Task: estimate the r2SCAN meta-GGA result for an O atom (bonded to 1 Ga and 2 Zn; 2.51 Å from the defect) at an O vacancy holding one H (charge +1; as H on metal; the missing O was bonded to 1 In, 2 Ga and 1 Zn; nearest metals Ga at 1.8 Å, Ga at 2.1 Å, In at 2.2 Å, Zn at 2.4 Å and Zn at 3.6 Å) in amorphous In-Ga-Zn oxide (In:Ga:Zn = 1:2:1) (remark: not checked against measurements; a learned potential made the glass; without the cell's charged background, about 0.2 eV higher per unit of positive charge; with the core hole its sign may differ).
Answer: O 1s BE shift (initial state only) vs. mean O BE of the defect-free film -0.12 eV and change in the atom's initial-state O 1s binding energy on introducing the defect 0.24 eV

Task: estimate the harmonic transition-state theory on RPBE//rev-vdW-DF2 result for AlCl2(ads) → AlCl(ads) + Cl(ads) on the Rh(211) surface.
Answer: log10 of the forward rate constant in s⁻¹ at 200 °C 13.0, log10 of the forward rate constant in s⁻¹ at 300 °C 13.0, log10 of the forward rate constant in s⁻¹ at 400 °C 12.9 and log10(k_rev/s⁻¹) at 300 °C, per site at unit coverages 7.6

Q: What does scalar-relativistic LDA give for an isolated pair of neutral Rb atoms (lowest electronic state found, relative to the separate atoms) (remark: not checked against measurements)?
A: The pair interaction energy at an interatomic distance of 1.3 Å is 69.23 eV, the pair interaction energy at an interatomic distance of 1.4 Å is 49.24 eV, the pair interaction energy at an interatomic distance of 1.5 Å is 35.31 eV, the pair interaction energy at an interatomic distance of 1.6 Å is 25.44 eV, the pair interaction energy at an interatomic distance of 1.8 Å is 13.21 eV and the pair interaction energy at an interatomic distance of 2 Å is 6.787 eV.

Task: estimate the ωB97M-V//r2SCAN+rVV10 with a CCSD(T) cluster correction result for the etch step (*N)2(*NH)Si(NH2) + HBr(g) → (*N)2(*NH)SiBr + NH3(g) (HBr replacing NH2) on β-Si3N4 (0001) slab with 6.0 surface NH2 and 6.0 surface NH per square nanometer (in-plane supercell area: 1.50 nm2) (remark: r2SCAN+rVV10 missed its lab check on barriers; a higher saddle may lie on the way; the saddle covers only a later part of the step).
Answer: activation barrier relative to the initial state 1.95 eV and E_TS relative to the separated reactants 0.94 eV

Q: What does RPBE//r2SCAN+rVV10 give for the removal of one surface atom as SiCl2(g) on Cl adsorbed on clean Si(100)-p(2×2) with tilted dimers, 10.2 atoms/nm² (in-plane supercell area: 1.18 nm2) (remark: not checked against measurements; a rebuilt layer, which a real surface needn't reach; an upper bound)?
A: The energy of removal at the most favourable site found, using surface ligands where any are needed is 0.87 eV.

Q: What does r2SCAN on r2SCAN+rVV10 geometries give for an O atom (bonded to C, and to 2 Ru of the surface) of intact adsorbed butanal on bare Ru(0001) (coverage 0.99 per nm²)?
A: The ground-state Bader charge of O is -1.05 e, the Bader atomic charge q(O) in the core-hole final state, hole charge counted is -0.72 e and the extra electrons in the adsorbate's Bader volumes with the core hole relative to the ground state (overestimate of charge transfer) is 0.76.

Task: estimate the LDA on r2SCAN+rVV10 geometries result for a free-standing (010) slab of antipolar orthorhombic (Pbca) ZrO2 with 4 cation layers (indices based on a 10.1 × 5.3 × 5.1 Å unit cell, bare surfaces) (remark: not checked against measurements).
Answer: surface energy σ (mean of both faces) 1.76 J/m^2, total energy relative to the bulk m-phase (P21/c) 730.7 meV per cation, total energy of the corresponding bulk phase relative to the bulk m-phase (P21/c) 26.4 meV per cation and abs. face-to-face vacuum-level offset 0.00 eV

Q: What does PBEsol on r2SCAN geometries give for the recoil ejection of Hf from the surface of rearranged form of bare monoclinic HfO2(001) (primary knock-on atom Hf, 0.92 Å deeper than the outermost atom, 5 Hf–O bonds to the slab, directed along the normal toward vacuum, 1.06 nm² cell, 0 K) (remark: not checked against measurements)?
A: The neutral Hf removal energy at frozen geometry is 23.49 eV.

Q: What does PBE0-D3(BJ)//ωB97X-D3(BJ) give for the gas-phase ion-pair formation e⁻ + AsH2(NEtMe) → AsH2⁻ + NEtMe⁺ (rearranged) + e⁻ (remark: not checked against measurements)?
A: The reaction threshold energy from thermochemistry at 0 K is 6.25 eV.

Task: estimate the DFT (PBEsol) result for F(Ag) in Ag (Fm-3m, no. 225) (remark: not checked against measurements).
Answer: ΔE_f relative to the most stable F site 0.00 eV

Q: What does optB88-vdW//rev-vdW-DF2 give for the decomposition of chemisorbed or physisorbed CNH2 to surface-bound CNH and H on Al/Co-terminated CoAl(110) (remark: the same calculation in rev-vdW-DF2 missed its lab check)?
A: The forward activation barrier from the adsorbed reactant is 1.47 eV.

Task: estimate the r2SCAN+rVV10 result for Ce-doped polar orthorhombic Hf0.5Zr0.5O2 (Pca2₁) with Ce on 6.25% of cation sites ((001) thin film, in-plane biaxial strain +1%, one Hf15Zr15Ce2O64 quasirandom supercell, homogeneous ferroelectric switching along the Pbcm path in which O²⁻ penetrates the cation planes) (remark: not checked against measurements).
Answer: energy barrier for polarization reversal 150.3 meV per formula unit, energy of the switched state relative to the initial state, with the dopant sites unchanged 0.1 meV per formula unit and half of the polarisation reversal 2P_s along the c-axis 69.8 μC/cm²

Task: estimate the PBEsol on HSE06 geometries result for F(O) in rutile TiO2 (charge 0, spin 1/2, about Cs symmetry, nucleus: Ti with 6 O at 1.92 to 2.00 Å, 3.5 Å from the atom with the most spin).
Answer: spin density integrated over the atom's Voronoi cell 0.032 electrons

Task: estimate the ωB97M-V//ωB97X-D3(BJ) result for the gas-phase ligand exchange InCl3 + Al(C2H5)3 → In(C2H5)Cl2 + Al(C2H5)2Cl.
Answer: Eckart tunnelling factor κ at 100 °C for the highest TS 1, Eckart tunnelling factor κ at 200 °C for the highest TS 1, Eckart tunnelling factor κ at 300 °C for the highest TS 1 and Eckart tunnelling factor κ at 400 °C for the highest TS 1

Q: What does scalar-relativistic MP2 give for a pair of neutral Ar and Ba atoms in vacuum (lowest electronic state found, relative to the separated-atom limit) (remark: not checked against measurements)?
A: The pair interaction energy at an interatomic distance of 0.4 Å is 3188.2 eV, the pair interaction energy at an interatomic distance of 0.45 Å is 2326.3 eV, the pair interaction energy at an interatomic distance of 0.5 Å is 1744.1 eV, the pair interaction energy at an interatomic distance of 0.6 Å is 1005.0 eV, the pair interaction energy at an interatomic distance of 0.7 Å is 612.4 eV and the pair interaction energy at an interatomic distance of 0.8 Å is 400.3 eV.

Q: What does r2SCAN+rVV10 give for a freestanding Ga2O3 membrane with (100) faces and 6 cation layers, taken from the β polymorph (C2/m) (Miller indices referred to a 12.2 × 3.0 × 5.8 Å cell, under -2% biaxial strain, clean surfaces) (remark: not checked against measurements; the k-mesh can miss a band edge)?
A: The mean ionization potential (IP) of the top and bottom surfaces is 7.38 eV, the χ (mean of both faces) is 4.36 eV and the theoretical band gap (counting any surface states) is 3.02 eV.